Simulation summary

PBEsol run on Rb2OsO2F4 (C2/m), neutral Os vacancy, 36-atom cell finished: maximum atom-resolved spin moment = 0.306 μB
HSE06 run on double perovskite Ba2LuIrO6 finished: maximum atom-resolved spin moment = 1.236 μB